Calculations on the gas-phase dissociative ionization e⁻ + RhCp(vtms) → Rh(vtms) + Cp⁺ + 2 e⁻ (vtms: vinyltrimethylsilane) with r2SCAN-D4//ωB97X-D3(BJ) (remark: not checked against measurements) yield a thermochemical threshold energy at 0 K of 11.83 eV.

Calculations on the gas-phase dissociative ionization e⁻ + Se(NEtMe)2 → Se(NEtMe) + NEtMe⁺ (rearranged) + 2 e⁻ with PBE0-D3(BJ)//ωB97X-D3(BJ) (remark: not checked against measurements) yield a thermochemical threshold energy at 0 K of 6.94 eV.

With CCSD(T)//ωB97X-D3(BJ), we obtain for the gas-phase dissociative electron attachment e⁻ + HfCpBr2 → HfCpBr⁻ + Br (remark: not checked against measurements) a thermochemical threshold energy at 0 K of 3.72 eV.

Calculations on the gas-phase dipolar dissociation e⁻ + Y(iPr)Cl2 → YCl2⁻ + iPr⁺ + e⁻ with r2SCAN-D4//ωB97X-D3(BJ) (remark: not checked against measurements) yield a thermochemical threshold energy at 0 K of 8.68 eV.

Calculations on the gas-phase dissociative electron attachment e⁻ + SnHEt3 → SnEt3 + H⁻ with CCSD(T)//ωB97X-D3(BJ) (remark: not checked against measurements) yield a thermochemical threshold energy at 0 K of 2.51 eV.

Calculations on dissociative electron attachment to gas-phase ScCl3(THF) yielding Cl and ScCl2(THF)⁻ as a loosely bound ion–neutral complex (thf: tetrahydrofuran) with r2SCAN-D4//ωB97X-D3(BJ) (remark: not checked against measurements) yield a thermochemical threshold energy at 0 K of 5.22 eV.

With r2SCAN-D4//ωB97X-D3(BJ), we obtain for the gas-phase dissociative ionization e⁻ + Hf(NMe2)3(OSiH3) → Hf(NMe2)2(OSiH3)⁺ + NMe2 + 2 e⁻ (remark: not checked against measurements) a thermochemical threshold energy at 0 K of 9.54 eV.

Calculations on the gas-phase dissociative electron attachment e⁻ + AlMe3(AsH3) → AlMe2(AsH3)⁻ (as loosely held pieces) + CH3 with B2GP-PLYP-D3(BJ)//ωB97X-D3(BJ) (remark: not checked against measurements; another form is lower in this method) yield a thermochemical threshold energy at 0 K of 2.89 eV.